DFT results

formula  space group  theory  result
Cu2SnO5  No. 13  r2SCAN+rVV10  enthalpy of formation -0.83 eV/atom
Mn2MoF7  No. 20  r2SCAN+U  volume per atom 13.4 Å^3/atom